Computed values

We ran TASK on oxygen vacancy (V_O) close to the interface between amorphous Al2O3 and amorphous InGa3Zn2O8 (at a depth of 2.8 Å in amorphous InGa3Zn2O8 from interface 2, with 3 Ga and 1 Zn nearest neighbors) (remark: one site in one model; shallow levels aren't counted; a lower structure may be missing) and found that its stable charge state q at EF = EV (amorphous InGa3Zn2O8) is 2 e and its stable charge state at the CBM of amorphous InGa3Zn2O8 is 0.00 e.